DFT results

| Compound | Case | Functional | Remark | Change in transition-state energy from the clean surface, with both energies relative to the gas [eV] |
|---|---|---|---|---|
| reaction MoO* → Mo* + O* on Mo(110) precovered with 10.7 O per nm² | 1.12 nm² cell | rev-vdW-DF2 | this method missed its lab check on clean surfaces' barriers; the layer has a lower arrangement that the search missed; the saddle has no imaginary mode on a rigid slab; the layer rearranges into a higher form than its reference, and a lower one may exist | 1.69 |
| reaction Ru(tmm)(CO)3* + O* → Ru(tmm)(CO)2* + CO2* on Ru(0001) precovered with 5.0 O per nm² | 1.59 nm² cell, tmm: trimethylenemethane | r²SCAN+rVV10//rev-vdW-DF2 | the same calculation in rev-vdW-DF2 missed its lab check on clean surfaces' barriers; the clean surface's cell may differ in width; the clean surface's value is doubtful | 1.34 |
| reaction Ir(acac)(CO)2* + O* → Ir(CH3C(O)CC(CH3)O)(CO)2* + OH* on Ir(111) precovered with 5.0 O per nm² | 1.61 nm² cell, acac: acetylacetonate | RPBE//rev-vdW-DF2 | the clean surface's cell may differ in width | 1.36 |
| surface reaction CH3OH(ads) + Cl(ads) → CH3O(ads) + HCl(ads) on Rh(111) bearing 6.0 preadsorbed Cl per nm² | 1.01 nm² cell | r²SCAN+rVV10//rev-vdW-DF2 | the same calculation in rev-vdW-DF2 missed its lab check on clean surfaces' barriers; the slab's lower magnetic state isn't used; the clean surface's value is doubtful | 0.76 |